r2SCAN+rVV10 predicts that MnSbO4 in Cmmm has a cell volume per atom of 11 A^3/atom. DFT (r2SCAN) predicts that LaSbTe in P4/nmm has a cell volume per atom of 32 A^3/atom.